Simulation summary

- V2MoGe2 (P4/mbm), +2% biaxial strain in the (110) plane: HSEsol volume 14.2 Å³ per atom
- Al₂BaMn₂ (#139): DFT (r2SCAN) volume 24.2 Å³ per atom
- CdGeSe₄Sn₂ (#6), keeping the Sn₂GeZnSe₄ lattice: hybrid DFT (HSE06) computed electronic band gap 0.00 eV
- Al₃Co₄W (#139): TM density of states N(E) averaged over approximately EF ± 0.2 eV 0.297 states/eV per atom, degree of spin polarisation around EF 89.35 %, largest on-site spin moment 0.814 μ_B
- Cl (#64), uniaxial strain ε = +1.5% along [100]: rev-vdW-DF2 average electron effective mass 3.90 m0
- ordered Ge₁.₅Si₁.₅C₂ (#44), shear strain of +2.25% between the [010] and [100] directions: GFN1-xTB (tight binding) density of states N(E) averaged over approximately EF ± 0.2 eV 0.129 states/eV per atom, strain energy 1.292 meV per atom, tangential stress 1.335 GPa
- BiCuSb (#107): r2SCAN+SOC (remark: doubtful: it includes the strain energy of another functional's geometry) formation enthalpy 0.29 eV atom⁻¹
- Hf₃Te₂ (#139), ε_biax = +2.4% in the (001) plane: HSE12 density of states N(E) averaged over approximately EF ± 0.2 eV 0.304 states/eV per atom
- CoIr₂Nb (#63): DFT (r2SCAN) density of states N(E) averaged over approximately EF ± 0.2 eV 0.517 states/eV per atom
- AlSn (P-6m2): DFT-LDA formation enthalpy 0.12 eV atom⁻¹
- HfSTe (#166): rev-vdW-DF2 formation enthalpy -1.26 eV atom⁻¹
- Mg₃Te₄Y (#65), ε_biax = +2% in the (001) plane: DFT (PBEsol) density of states N(E) averaged over approximately EF ± 0.2 eV 0.368 states/eV per atom, strain energy 5.643 meV per atom, half-trace of the in-plane stress tensor (compression negative) 1.773 GPa
- Ag₂As₂AuK₃ (#13): PET-OMat-S (machine-learned potential) formation enthalpy -0.41 eV atom⁻¹
- CrMoN₄V₂ (#164): DFT (PBEsol) density of states N(E) averaged over approximately EF ± 0.2 eV 0.379 states/eV per atom
- Ba₂CrO₆U (#225): TPSSh computed electronic band gap 2.68 eV
- Co₂Fe₃Ni₅ (#156): MACE-MPA-0 (machine-learned potential) C44 43.91 GPa, Voigt-Reuss-Hill Poisson ratio ν_VRH 0.342, vL (polycrystal) 5.474 km/s, polycrystalline transverse sound velocity 2.680 km/s, Debye temperature from elastic constants 399.4 K